Calculated properties

PBEsol gives CsCl-type HgMn (remark: not the ground state) a density of 12.39 g/cm³, a mean distance to the nearest neighbour of 2.812 Å, a lattice constant a of 3.247 Å and a mean distance from the Hg site to its 8 nearest neighbours of 2.812 Å. In the lab, it shows a = 3.314 Å (CsCl type, powder, 291 K, X-ray diffraction). PBE predicts that HfPbBa2O6 (No. 123) has a density of 8.064 g/cm³, a mean distance to the nearest neighbour of 2.286 Å, a lattice constant a of 4.272 Å, a lattice constant c of 8.533 Å and a mean distance from the Hf site to its 6 nearest neighbours of 2.111 Å.